Calculated properties

SiGe (space group Cm) (+0.8% uniaxial strain along [010]) was studied in Tersoff (force field), where its strain energy equals 0.609 meV per atom and its σ_uniaxial (tensile > 0) equals 1.146 GPa.
Within DFT-PBEsol, kesterite-type copper zinc tin selenide (uniaxial strain ε = -1.5% along [001]) is found to have a strain energy of 0.618 meV per atom and a σ_uniaxial (tensile > 0) of -0.553 GPa.
2H-SSeW (space group P6₃mc) ((0001)-plane biaxial strain: +2%) was studied in r2SCAN+D3(BJ), where its strain energy equals 12.47 meV per atom and its mean in-plane stress (negative in compression) equals 5.133 GPa.
iridium cobalt silicide (IrCoSi₂) (space group P2₁) (uniaxial strain ε = -1.2% along [001]) was studied in MACE-MPA-0 (machine-learned potential), where its strain energy equals 1.136 meV per atom and its σ_uniaxial (tensile > 0) equals -2.537 GPa.
the Fe-Pt-Co compound Fe₃Pt₂Co₃ (space group P4̄m2) (biaxially strained by +1% in the (001) plane, cell otherwise fixed) was studied in PET-OMat-S (machine-learned potential), where its strain energy equals 2.779 meV per atom and its mean in-plane stress (negative in compression) equals 3.461 GPa.
magnesium cadmium zinc oxide (MgCd₃Zn₂O₆) (space group Cm) (biaxially strained by +1.6% in the (001) plane, cell otherwise fixed) was studied in DFT-PBE (remark: doubtful), where its strain energy equals 5.244 meV per atom.
BiO₂TeY (space group I4mm) (uniaxial strain ε = +1.6% along [100]) was studied in PET-OMat-S+D3(BJ) (machine-learned potential), where its strain energy equals 4.002 meV per atom and its σ_uniaxial (tensile > 0) equals 3.544 GPa.
Within DFT-PBEsol, the Pd-Au compound PdAu (space group R3̄m) ((0001)-plane biaxial strain: +2.4%) (remark: doubtful) is found to have a strain energy of 13.87 meV per atom.